{"formula": "Ba1 Co2 O8 V2", "sg": "I41/acd, no. 142", "xc": "r²SCAN+U", "mn* parallel to the (001) plane [m₀]": 7.4, "electron m* (∥ c) [m₀]": 8.1}
{"formula": "CsLuMo2O8", "sg": "P-3m1", "xc": "r2SCAN", "mn* parallel to the (001) plane [m₀]": 1.2, "electron m* (∥ c) [m₀]": 4.3}
{"formula": "Hg1 I4 Zr2", "sg": "C2/m, no. 12", "xc": "r²SCAN+rVV10", "electron effective mass me* along the b direction [m₀]": 0.41, "electron effective mass at 23° from the normal to the ab plane [m₀]": 1.4, "electron effective mass me* at 4° to [10−1] [m₀]": 4.3}
{"formula": "β-K2SO4-type Cs2SeO4", "xc": "r2SCAN", "conduction-band effective mass along a [m₀]": 0.51, "electron m* (∥ c) [m₀]": 0.54, "electron effective mass me* along the b direction [m₀]": 0.55}
{"formula": "F6 Hg1 Tl1 Y1", "sg": "P312, no. 149", "xc": "r2SCAN", "mn* parallel to the (001) plane [m₀]": 1.1, "electron m* (∥ c) [m₀]": 1.7}
{"formula": "Ag1 Br4 Na1 Rb2", "sg": "Imma, no. 74", "xc": "r²SCAN+rVV10", "electron effective mass me* along the b direction [m₀]": 0.33, "electron m* (∥ c) [m₀]": 0.35, "conduction-band effective mass along a [m₀]": 0.36}
{"formula": "B4 F2 O5", "sg": "C2/m, no. 12", "xc": "r²SCAN+rVV10", "electron effective mass me* along the b direction [m₀]": 0.60, "electron effective mass at 8° from the a axis [m₀]": 1.1, "electron effective mass at 8° from the normal to the ab plane [m₀]": 2.5}
{"formula": "Ac1 F8 Hg2 Na1", "sg": "P2/m, no. 10", "xc": "r2SCAN", "electron effective mass at 15° from the a axis [m₀]": 0.62, "conduction-band effective mass normal to that direction [m₀]": 0.54}
{"formula": "Bi1 O9 Ta3", "sg": "P21/m, no. 11", "xc": "r2SCAN", "electron effective mass me* along the b direction [m₀]": 0.63, "effective mass of electrons in the [10−1] direction [m₀]": 1.1, "electron effective mass me* at 23° to [101] [m₀]": 3.0}
{"formula": "Hf2 O5 S2 Y2", "sg": "I4/mmm, no. 139", "xc": "r2SCAN", "mn* parallel to the (001) plane [m₀]": 0.40, "electron m* (∥ c) [m₀]": 35}
{"formula": "Bi1 La1 Te1", "sg": "Pnma, no. 62", "xc": "r²SCAN+rVV10", "conduction-band effective mass along a [m₀]": 0.38, "electron effective mass me* along the b direction [m₀]": 0.48, "electron m* (∥ c) [m₀]": 0.56}
{"formula": "orthorhombic I", "sg": "Cmce, no. 64", "xc": "r²SCAN+rVV10", "electron effective mass me* along the b direction [m₀]": 1.1, "electron m* (∥ c) [m₀]": 1.1, "conduction-band effective mass along a [m₀]": 6.6}
{"formula": "Fe2 O5 Sr2", "sg": "Pbcm, no. 57", "xc": "r²SCAN+U", "electron m* (∥ c) [m₀]": 11, "conduction-band effective mass along a [m₀]": 11, "electron effective mass me* along the b direction [m₀]": 48}
{"formula": "Al1 Mo2 O8 Tl1", "sg": "P-3m1, no. 164", "xc": "r2SCAN", "mn* parallel to the (001) plane [m₀]": 3.9, "electron m* (∥ c) [m₀]": 6.9}
{"formula": "yavapaiite-type BaGe(PO4)2", "xc": "r2SCAN", "electron effective mass me* along the b direction [m₀]": 0.47, "electron effective mass in a direction tilted 29 degrees from the c axis [m₀]": 0.74, "me* (29° from a*) [m₀]": 0.92}
{"formula": "K3 Pm2 Te6 Tm1", "sg": "C2/m, no. 12", "xc": "r²SCAN+rVV10", "conduction-band effective mass along a [m₀]": 0.42, "electron effective mass me* along the b direction [m₀]": 0.42, "out-of-plane (⊥ ab) electron effective mass m* [m₀]": 0.73}
{"formula": "C17H15N5O2", "sg": "P1, no. 1", "xc": "r²SCAN+rVV10", "effective mass of electrons in the [1−10] direction [m₀]": 2.4, "electron effective mass me* at 11° to [110] [m₀]": 27}
{"formula": "C8H20I4N2O2Pb", "sg": "C2/c, no. 15", "xc": "r²SCAN+rVV10", "electron effective mass me* along the b direction [m₀]": 0.28, "conduction-band effective mass along a [m₀]": 0.29}
{"formula": "K1 Li1 S4 W1", "sg": "P21/m, no. 11", "xc": "r²SCAN+rVV10", "electron effective mass me* along the b direction [m₀]": 0.79, "electron effective mass at 8° from the a axis [m₀]": 1.1, "electron effective mass at 8° from the normal to the ab plane [m₀]": 5.3}
{"formula": "Cl6 Pb1 Rb2 Sn1", "sg": "P21/c, no. 14", "xc": "r²SCAN+rVV10", "conduction-band effective mass along a [m₀]": 0.33, "electron effective mass me* along the b direction [m₀]": 0.40, "out-of-plane (⊥ ab) electron effective mass m* [m₀]": 2.1}
{"formula": "RbMnAuTe2", "sg": "Cmme", "xc": "r²SCAN+rVV10", "conduction-band effective mass along a [m₀]": 0.59, "electron effective mass me* along the b direction [m₀]": 0.75, "electron m* (∥ c) [m₀]": 0.76}
{"formula": "Nd1 Rb1 Te2", "sg": "R-3m, no. 166", "xc": "r²SCAN+rVV10", "mn* parallel to the (001) plane [m₀]": 0.42, "electron m* (∥ c) [m₀]": 0.72}
{"formula": "La1 O6 Pt1 Sb1", "sg": "P312, no. 149", "xc": "r2SCAN", "mn* parallel to the (001) plane [m₀]": 2.6, "electron m* (∥ c) [m₀]": 8.3}
{"formula": "herderite (CaBe(PO4)F)", "xc": "r2SCAN", "electron effective mass me* at 31° to [101] [m₀]": 0.59, "electron effective mass me* along the b direction [m₀]": 0.66, "electron effective mass me* at 7° to [10−1] [m₀]": 0.68}